- 4H-silicon carbide (No. 186), N_C–P_C center, energetically preferred configuration in each charge state: r2SCAN (remark: not checked against measurements) relaxation volume in charge state 0 10.7 Å^3, slope of the defect formation energy versus biaxial strain in the (001) plane (tensile positive) for charge state 0 -305 meV/%, strain derivative of the defect formation energy for uniaxial stress along [100] (tensile strain positive), charge state 0, minimum over defect orientations -138 meV/%, highest slope of formation energy vs. tensile strain among defect orientations, uniaxial stress along [100], charge 0 -90 meV/%
- boron nitride (No. 216), point defect P_i, most stable configuration on the diffusion path: r2SCAN (remark: a rival form or path lies close; not checked against measurements) trace of the relaxation volume tensor for q = +1, EF at the VBM 17.0 Å^3, ΔV_rel (q = +1, EF = EC) 17.5 Å^3
- diamond cubic Si (Fd-3m), B on Si's site next to Se on Si's site, in its lowest form at each charge: HSE06 trace of the relaxation volume tensor for q = +1, EF at the VBM -11.3 Å^3, ΔV_rel (q = +1, EF = EC) -14.1 Å^3, biaxial strain coefficient of the formation energy ((001) plane, tensile strain positive) in charge state +1, Fermi energy at the valence-band maximum 87 meV/%, dE_f/dε for uniaxial stress ∥ [110] (ε > 0 in tension, q = +1, EF = E_VBM, min. over orientations) 30 meV/%, max. dE_f/dε over orientations (uniaxial stress ∥ [110], tensile ε > 0, q = +1, EF = E_VBM) 51 meV/%
- 2H-aluminum nitride, Be_Al–Zr_Al center, energetically preferred configuration in each charge state: DD-r2SCAN (remark: not checked against measurements) trace of the relaxation volume tensor for q = -1, EF at the VBM 5.7 Å^3, ΔV_rel (q = -1, EF = EC) -1.3 Å^3, biaxial strain coefficient of the formation energy ((001) plane, tensile strain positive) in charge state -1, Fermi energy at the valence-band maximum -324 meV/%, dE_f/dε for uniaxial stress ∥ [100] (ε > 0 in tension, q = -1, EF = E_VBM, min. over orientations) -130 meV/%, max. dE_f/dε over orientations (uniaxial stress ∥ [100], tensile ε > 0, q = -1, EF = E_VBM) -86 meV/%
- zincblende aluminum arsenide (No. 216), point defect Ge_i, most stable configuration on the diffusion path: r2SCAN (remark: not checked against measurements) trace of the relaxation volume tensor for q = +2, EF at the VBM 15.9 Å^3, ΔV_rel (q = +2, EF = EC) 9.6 Å^3
- β-silicon nitride, Al_Si–B_Si center, energetically preferred configuration in each charge state: r2SCAN (remark: not checked against measurements) trace of the relaxation volume tensor for q = -1, EF at the VBM -2.1 Å^3, ΔV_rel (q = -1, EF = EC) -4.4 Å^3
- elemental silver (No. 225), H_i–Va_Ag center: r2SCAN ΔV_rel, 216-site supercell -3.2 Å^3, distance from the point-defect atom to the closest silver atom 2.05 Å, offset of the H atom from the centre of the vacant lattice site 2.03 Å, Bader charge of the H defect atom -0.21 e
- zinc-blende GaP (F-43m), Au on Ga's site, in its lowest form at each charge: r2SCAN (remark: not checked against measurements) trace of the relaxation volume tensor for q = -1, EF at the VBM 2.4 Å^3, ΔV_rel (q = -1, EF = EC) 5.5 Å^3, biaxial strain coefficient of the defect formation energy ((001) plane, tensile positive), lowest value over all orientations, charge state -1, Fermi energy at the valence-band edge -87 meV/%, maximum dE_f/dε over defect orientations for biaxial tensile strain in the (001) plane, q = -1, EF at the VBM 21 meV/%, dE_f/dε for uniaxial stress ∥ [110] (ε > 0 in tension, q = -1, EF = E_VBM, min. over orientations) -43 meV/%, max. dE_f/dε over orientations (uniaxial stress ∥ [110], tensile ε > 0, q = -1, EF = E_VBM) 10 meV/%
- theta-aluminium oxide, Hf_Al–N_O center, energetically preferred configuration in each charge state: HSE06 (remark: not checked against measurements) relaxation volume in charge state 0 13.1 Å^3, slope of the defect formation energy versus biaxial strain in the (001) plane (tensile positive) for charge state 0 -276 meV/%, slope of defect formation energy vs. axial tensile strain, uniaxial stress in the [100] direction, q = 0 -81 meV/%
- sinoite (disilicon dinitride oxide), N_O–H_i center, energetically preferred configuration in each charge state: r2SCAN (remark: the pair may not be bound; not checked against measurements) trace of the relaxation volume tensor for q = -2, EF at the VBM 12.7 Å^3, ΔV_rel (q = -2, EF = EC) -8.5 Å^3, biaxial strain coefficient of the formation energy ((001) plane, tensile strain positive) in charge state -2, Fermi energy at the valence-band maximum -245 meV/%, ∂E_form/∂ε for [100] uniaxial loading with free lateral relaxation, tensile strain positive, charge -2, Fermi energy at the VBM -180 meV/%
- monoclinic hafnium dioxide (No. 14), S_O–W_Hf center, energetically preferred configuration in each charge state: DD-r2SCAN (remark: not checked against measurements) trace of the relaxation volume tensor for q = +1, EF at the VBM 9.4 Å^3, ΔV_rel (q = +1, EF = EC) 10.6 Å^3
- hafnium orthosilicate (No. 141), N_O–Va_O center, energetically preferred configuration in each charge state: DD-r2SCAN (remark: not checked against measurements) trace of the relaxation volume tensor for q = +2, EF at the VBM 4.5 Å^3, ΔV_rel (q = +2, EF = EC) 12.3 Å^3
- rhombohedral lanthanum aluminum oxide (No. 167), point defect Sb_Al, energetically preferred configuration in each charge state: r2SCAN (remark: rough, as the host's stress is far from linear; not checked against measurements) trace of the relaxation volume tensor for q = +2, EF at the VBM 11.9 Å^3, ΔV_rel (q = +2, EF = EC) 10.0 Å^3, biaxial strain coefficient of the formation energy ((001) plane, tensile strain positive) in charge state +2, Fermi energy at the valence-band maximum -242 meV/%, ∂E_form/∂ε for [100] uniaxial loading with free lateral relaxation, tensile strain positive, charge +2, Fermi energy at the VBM -54 meV/%
- titanium diboride (No. 191), bound C–vacancy pair, with the vacancy on the Ti site,, C coordinated to 3 B, host B in off-lattice positions: r2SCAN (remark: rough, from a coarse k-mesh) relaxation volume -3.0 Å^3
- alpha-quartz germanium oxide, point defect Ti_i, most stable configuration on the diffusion path: HSE06 (remark: not checked against measurements) trace of the relaxation volume tensor for q = +2, EF at the VBM 16.3 Å^3, ΔV_rel (q = +2, EF = EC) 34.2 Å^3
- CuAu-I ordered InGaAs2 (P-4m2), Si on In's site next to a vacancy of In, an ordered alloy, in its lowest form at each charge: r2SCAN (remark: not checked against measurements) trace of the relaxation volume tensor for q = -1, EF at the VBM -41.9 Å^3, ΔV_rel (q = -1, EF = EC) -57.3 Å^3, biaxial strain coefficient of the formation energy ((001) plane, tensile strain positive) in charge state -1, Fermi energy at the valence-band maximum 235 meV/%, minimum strain derivative of the defect formation energy over orientations, uniaxial tension along [100] of the tetragonal cell, charge state -1, Fermi level at the VBM 69 meV/%, max ∂E_form/∂ε for uniaxial stress along tetragonal [100], tension positive, maximum taken over orientations, charge state q = -1, εF = VBM 162 meV/%
- hafnium diboride (No. 191), point defect C_i, energetically preferred site, C with 2 neighboring B: r2SCAN (remark: rough, from a coarse k-mesh) relaxation volume 11.9 Å^3
- beta-gallia (No. 12), Fe_Ga–Si_Ga center, energetically preferred configuration in each charge state: HSE06 (remark: not checked against measurements) trace of the relaxation volume tensor for q = +1, EF at the VBM -2.8 Å^3, ΔV_rel (q = +1, EF = EC) 4.7 Å^3
- rutile SnO2 (P42/mnm), Tc on Sn's site, in its lowest form at each charge: r2SCAN (remark: not checked against measurements) trace of the relaxation volume tensor for q = +2, EF at the VBM -5.2 Å^3, ΔV_rel (q = +2, EF = EC) 11.9 Å^3
- baddeleyite (zirconium oxide), Ga_Zr–Nb_Zr center, energetically preferred configuration in each charge state: r2SCAN (remark: not checked against measurements) relaxation volume in charge state 0 -5.6 Å^3, slope of the defect formation energy versus biaxial strain in the (001) plane (tensile positive) for charge state 0 213 meV/%, slope of defect formation energy vs. axial tensile strain, uniaxial stress in the [100] direction, q = 0 39 meV/%
- wurtzite gallium(III) nitride, point defect Ir_Ga, energetically preferred configuration in each charge state: DD-r2SCAN (remark: not checked against measurements) trace of the relaxation volume tensor for q = +2, EF at the VBM 5.0 Å^3, ΔV_rel (q = +2, EF = EC) 17.0 Å^3, biaxial strain coefficient of the formation energy ((001) plane, tensile strain positive) in charge state +2, Fermi energy at the valence-band maximum -175 meV/%, ∂E_form/∂ε for [100] uniaxial loading with free lateral relaxation, tensile strain positive, charge +2, Fermi energy at the VBM -59 meV/%
- zincblende indium(III) phosphide, point defect Mn_In, energetically preferred configuration in each charge state: HSE06 trace of the relaxation volume tensor for q = -1, EF at the VBM -5.9 Å^3, ΔV_rel (q = -1, EF = EC) -20.1 Å^3, biaxial strain coefficient of the formation energy ((001) plane, tensile strain positive) in charge state -1, Fermi energy at the valence-band maximum 24 meV/%, ∂E_form/∂ε for [110] uniaxial loading with free lateral relaxation, tensile strain positive, charge -1, Fermi energy at the VBM 12 meV/%
- ordered Hf0.5Zr0.5O2 (No. 7), N_O–Sc_Hf center, alloy with ordered site occupancies, energetically preferred defect structure taken separately for each charge: DD-r2SCAN (remark: not checked against measurements) relaxation volume in charge state 0 4.3 Å^3, slope of the defect formation energy versus biaxial strain in the (001) plane (tensile positive) for charge state 0 -21 meV/%, slope of defect formation energy vs. axial tensile strain, uniaxial stress in the [100] direction, q = 0 61 meV/%
- zircon (ZrSiO4), Al_Si–F_O center, energetically preferred configuration in each charge state: HSEsol (remark: not checked against measurements) relaxation volume in charge state 0 4.1 Å^3, slope of the defect formation energy versus biaxial strain in the (001) plane (tensile positive) for charge state 0 -27 meV/%, strain derivative of the defect formation energy for uniaxial stress along [100] (tensile strain positive), charge state 0, minimum over defect orientations -41 meV/%, highest slope of formation energy vs. tensile strain among defect orientations, uniaxial stress along [100], charge 0 15 meV/%
- quartz (silicon dioxide) (No. 154), C_Si–Na_i center, energetically preferred configuration in each charge state: DD-r2SCAN (remark: not checked against measurements) trace of the relaxation volume tensor for q = +1, EF at the VBM -22.2 Å^3, ΔV_rel (q = +1, EF = EC) -1.5 Å^3, biaxial strain coefficient of the formation energy ((001) plane, tensile strain positive) in charge state +1, Fermi energy at the valence-band maximum 63 meV/%, dE_f/dε for uniaxial stress ∥ [100] (ε > 0 in tension, q = +1, EF = E_VBM, min. over orientations) -9 meV/%, max. dE_f/dε over orientations (uniaxial stress ∥ [100], tensile ε > 0, q = +1, EF = E_VBM) 76 meV/%
- tantalum mononitride (No. 187), migration of the argon interstitial, highest transition state on the 3D diffusion pathway, Ar neighbors N ×3 and Ta ×4, host N moved off-lattice, with Ar dislodging one N and taking its place in the equilibrium geometry: r2SCAN (remark: rough, from a coarse k-mesh) relaxation volume 21.4 Å^3
- zinc-blende GaAs (F-43m), Zr on Ga's site, in its lowest form at each charge: HSE06 trace of the relaxation volume tensor for q = +1, EF at the VBM 14.4 Å^3, ΔV_rel (q = +1, EF = EC) 33.1 Å^3, biaxial strain coefficient of the formation energy ((001) plane, tensile strain positive) in charge state +1, Fermi energy at the valence-band maximum -74 meV/%, ∂E_form/∂ε for [110] uniaxial loading with free lateral relaxation, tensile strain positive, charge +1, Fermi energy at the VBM -36 meV/%
- diamond (carbon), Al_C–C_i center, energetically preferred configuration in each charge state: r2SCAN (remark: the spin is unsure) trace of the relaxation volume tensor for q = -1, EF at the VBM 20.9 Å^3, ΔV_rel (q = -1, EF = EC) 20.1 Å^3, biaxial strain coefficient of the defect formation energy ((001) plane, tensile positive), lowest value over all orientations, charge state -1, Fermi energy at the valence-band edge -1244 meV/%, maximum dE_f/dε over defect orientations for biaxial tensile strain in the (001) plane, q = -1, EF at the VBM -668 meV/%, dE_f/dε for uniaxial stress ∥ [110] (ε > 0 in tension, q = -1, EF = E_VBM, min. over orientations) -681 meV/%, max. dE_f/dε over orientations (uniaxial stress ∥ [110], tensile ε > 0, q = -1, EF = E_VBM) -307 meV/%
- cubic scandium(III) oxide, N_O–H_i center, energetically preferred configuration in each charge state: DD-r2SCAN (remark: the pair may not be bound; not checked against measurements) trace of the relaxation volume tensor for q = +3, EF at the VBM 9.5 Å^3, ΔV_rel (q = +3, EF = EC) 13.4 Å^3
- iridium dioxide (No. 136), bound N–vacancy pair, with the vacancy on the Ir site,, N coordinated to 1 O, host O in off-lattice positions: r2SCAN (remark: rough, from a coarse k-mesh) relaxation volume 1.3 Å^3
- bromellite (beryllia), Cd_Be–Va_Be center, most stable configuration on the diffusion path: r2SCAN (remark: a rival form or path lies close; not checked against measurements) trace of the relaxation volume tensor for q = -2, EF at the VBM 19.8 Å^3, ΔV_rel (q = -2, EF = EC) 4.0 Å^3
- Zr3Al (Pm-3m), interstitial N next to a vacancy of Al: r2SCAN (remark: probably only metastable against splitting into two defects) ΔV_rel, 216-site supercell 2.9 Å^3, distance from the point-defect atom to the closest aluminum atom 2.02 Å, offset of the N atom from the centre of the vacant lattice site 2.36 Å, Bader charge of the N defect atom -2.07 e